Simulation summary

formula  symmetry  method  E_form [eV per atom]
orthorhombic ordered Mg0.25Hg0.25Zn0.5Te  Amm2  HSE06  -0.6